First-principles data

Q: What does RPBE ΔSCF on r²SCAN+rVV10 geometries give for a Zn atom (in C2H5Zn; bonded to C, and to 3 Rh of the surface) of the adsorbed product of the step ZnEt2 → ZnEt* + Et* on clean (111) surface of rhodium (coverage 1.01 per nm²) (remark: not checked against measurements; the product may have lower forms)?
A: The core-level Zn 2p3/2 binding-energy shift (relative to Zn bonded to 2 C in gaseous ZnEt2, after adding the adsorbate-free surface's work function) is -2.52 eV.

Q: What does PBEsol on r²SCAN+rVV10 geometries give for Y_Al at the 180° domain wall parallel to (10-10) in hexagonal wurtzite AlN (the zigzag inversion boundary IDB*, at -2% biaxial strain across the polar axis, charge 0, one defect per 92 Å² of wall) (remark: not checked against measurements)?
A: The defect–wall interaction energy, with attraction counted as positive is 0.038 eV and the absolute energy difference between the two domains is 0.000 eV.

Q: What does r²SCAN give for an O atom (bonded to 3 In and 1 Ga at 2.08 to 2.16 Å) in non-crystalline In-Ga oxide of metal composition In:Ga = 1:1 (defect-free, quenched sample 2) (remark: such values missed their lab check; a learned potential made the glass)?
A: The oxygen-17 quadrupolar coupling C_Q is 2.29 MHz and the EFG asymmetry parameter η is 0.04.

Q: What does a collision-limit estimate on ωB97M(2)//PBE0-D3(BJ) give for the gas-phase reaction Sn(CF3)Cl3 → Sn(CF3)Cl2 + Cl (remark: not checked against measurements)?
A: The log10(k∞,max/s⁻¹) at 200 °C is -22.0, the log10(k∞,max/s⁻¹) at 300 °C is -15.1 and the log10(k∞,max/s⁻¹) at 400 °C is -10.2.

Task: estimate the B3LYP-D4/C-PCM result for the first intermediate in the aqueous cleavage of the Si-Si bond of Si(SiH3)(OH)2-SiH3 (a cluster model of silicon) by OH⁻ (3 further explicit waters, etchant at 1 mol/L, associative path; at this point: adduct).
Answer: Si-Si bond distance (bond to the leaving group) 2.493 Å

Task: estimate the RPBE result for the Σ7 (321)[-111] symmetric tilt grain boundary in CsCl-type NiAl (remark: not checked against measurements).
Answer: GBE (grain boundary energy) 0.896 J/m²

Q: What does rev-vdW-DF2 give for antiparallel-stacked bilayer SnS$_2$ (AbC CbA) (under a vertical pressure of 8 GPa, sites lettered from the bottom, anions in capitals) (remark: not checked against measurements; sensitive to the choice of valence shells)?
A: The relative energy (enthalpy) vs. AbC AcB stacking is 521.76 meV per unit cell and the interlayer gap Δz between the interfacial atomic planes is 3.073 Å.

Q: What does r²SCAN+rVV10 give for the band of the skeletal bend at C bonded to C and three F (mixed with the skeletal bend at C bonded to C and two O; antisymmetric C-F stretch of CF bonded to C and two F; the 2nd highest in wavenumber of 4 such; one mode per cell) at the reacting site after the step OH* + CF3COOH → O2CCF3* + H2O on hydroxylated (-111) surface of monoclinic HfO$_2$ with 2.3 terminal OH/nm² and 2.3 bridging OH/nm² (1.3 nm² cell) (remark: the product may have lower forms)?
A: The proportion of the band due to the named motion is 48 %.